Computed values

1. C2 N2 Ni1 S1 Se1 [Cm, #8], up-up-down magnetic order: rev-vdW-DF2 (remark: doubtful) relative energy E_rel (ferromagnetic start = 0) 5.731 meV per Ni atom